Calculated properties

When ordered Ga0.5Al0.5P0.75As0.25 (0 1 0) (Cm, monoclinic) (7.8 Å film) is calculated with WC, the electron affinity χ is 3.80 eV.

We ran HSE06@PBE on alpha-dilithium oxide (1 1 1) (10.5 Å film) and found that its electron affinity χ is 0.89 eV.

We ran HSE06@PBE on ordered Ga0.5Al0.5N (11-20) (P3m1, trigonal) (4.7 Å film) and found that its electron affinity χ is 3.51 eV.

When the (100) surface of Pd2TeSe3 (P21) (18.2 Å film) is calculated with r2SCAN, the electron affinity χ is 4.34 eV.

When a freestanding sheet of 4H-gallium monoselenide (2 layers) is calculated with HSE06@PBE, the electron affinity χ is 3.63 eV. Experimentally, GaSe (phase not stated) has an electron affinity of 3.35 eV.

When a sheet of Hf3ZrS4Se4 (Pm) (1 layer) is calculated with PBE, the electron affinity χ is 5.18 eV.

When the (11-20) surface of CaGa2Sb2 (R-3m) (8.7 Å film) is calculated with PBE, the electron affinity χ is 3.71 eV.

When rock-salt magnesium monoxide (1 1 0) (10.5 Å film) is calculated with PBE, the electron affinity χ is 2.60 eV. Experimentally, MgO (rocksalt, Fm-3m) has an electron affinity of 0.85 eV (300 K).

We ran AM05 on the (11-20) surface of Cd4S3Te (R-3m) (7.8 Å film) and found that its electron affinity χ is 4.61 eV.

We ran PBE0@PBE on a freestanding sheet of ordered Sb2S0.5Se0.5Te2 (Cm, monoclinic) (2 layers) (remark: doubtful) and found that its electron affinity χ is 4.68 eV.

We ran PBE+D2 on a freestanding sheet of Sb2SeTe2 (R-3m, rhombohedral) (3 layers) (remark: doubtful) and found that its electron affinity χ is 4.16 eV.

When K2Au2GeSe4 (0 0 1) (Fddd, orthorhombic) (11.8 Å film) is calculated with r2SCAN, the electron affinity χ is 3.31 eV.

When a (0 1 0) slab of Ta2O5 (ditantalum pentoxide) (Cmmm, orthorhombic) (13.1 Å film) is calculated with PBEsol, the electron affinity χ is 4.78 eV. In experiments on Ta2O5 (phase not stated), the electron affinity is 3.3 eV.

When ordered Sn0.5Si0.5C (11-20) (P6_3mc, hexagonal) (8.4 Å film) is calculated with PBE, the electron affinity χ is 4.60 eV.

When a freestanding sheet of In3Sb3Se4S2Te3 is calculated with PBE+D3 (remark: doubtful), the electron affinity χ is 5.02 eV.

We ran SCAN on orthorhombic silver indium disulfide (0 1 0) (4.1 Å film) and found that its electron affinity χ is 3.88 eV.